Simulation summary

- titanium oxide (TiO$_{2}$) [Pnma, #62], +1.5% biaxial strain in the (001) plane: PET-OMat-S (machine-learned potential) strain-induced change in total energy 0.935 meV/atom, average in-plane stress (σ$_{xx}$ + σ$_{yy}$)/2 (tensile > 0) 0.770 GPa
- SiGe [R$\bar{3}$m, #166], -2% uniaxial strain along [11-20]: GGA-PBEsol strain-induced change in total energy 3.993 meV/atom, uniaxial stress σ (positive in tension) -2.986 GPa
- Sn$_{2}$S$_{3}$Se [Imm2, #44], -1.2% uniaxial strain along [100]: PET-OMAD-S (machine-learned potential) strain-induced change in total energy 0.845 meV/atom, uniaxial stress σ (positive in tension) -0.918 GPa
- B1 ZnO, +4.5% biaxial strain in the (001) plane: GGA-PBE strain-induced change in total energy 17.91 meV/atom, average in-plane stress (σ$_{xx}$ + σ$_{yy}$)/2 (tensile > 0) 5.667 GPa
- Al$_{4}$Sb$_{3}$P [P$\bar{4}$3m, #215], -3% biaxial strain in the (001) plane: PET-OMat-S+D3(BJ) (machine-learned potential) strain-induced change in total energy 13.65 meV/atom, average in-plane stress (σ$_{xx}$ + σ$_{yy}$)/2 (tensile > 0) -2.828 GPa
- MnP-type NiSi [Pnma], +3.38% shear strain between [100] and [010]: PET-OMat-S (machine-learned potential) strain-induced change in total energy 5.112 meV/atom, τ 3.997 GPa
- indium gallium arsenide (InGa$_{4}$As$_{5}$) [I$\bar{4}$m2, #119], -3% biaxial strain in the (110) plane: SevenNet-l3i5 (machine-learned potential) strain-induced change in total energy 12.14 meV/atom, average in-plane stress (σ$_{xx}$ + σ$_{yy}$)/2 (tensile > 0) -2.626 GPa
- SnSi7 [Pm], -1% biaxial strain in the (001) plane: GGA-PBE strain-induced change in total energy 2.013 meV/atom, average in-plane stress (σ$_{xx}$ + σ$_{yy}$)/2 (tensile > 0) -1.486 GPa
- rubidium potassium chloride (RbKCl$_{2}$) [P4/mmm, #123], -1.6% uniaxial strain along [001]: PBE+SOC strain-induced change in total energy 1.069 meV/atom, uniaxial stress σ (positive in tension) -0.730 GPa
- intermetallic W$_{4}$Mo [Fmmm, #69], -0.5% biaxial strain in the (100) plane: PET-MAD-S 1.6 (machine-learned potential) strain-induced change in total energy 1.044 meV/atom, average in-plane stress (σ$_{xx}$ + σ$_{yy}$)/2 (tensile > 0) -2.161 GPa
- GeSi$_{3}$ [P$\bar{4}$m2, #115], -1% biaxial strain in the (100) plane: GGA-PBE strain-induced change in total energy 2.546 meV/atom, average in-plane stress (σ$_{xx}$ + σ$_{yy}$)/2 (tensile > 0) -1.919 GPa
- Ge4Si5C5 [Cm], -3.6% uniaxial strain along [100]: PET-OMat-S (machine-learned potential) strain-induced change in total energy 8.185 meV/atom, uniaxial stress σ (positive in tension) -5.282 GPa